amorphous Ga0.6Mg0.4O1.11N0.12 on GaN; dielectric-dependent PBE0 (remark: a learned potential made the glass); calculated insulator gap: 4.469 eV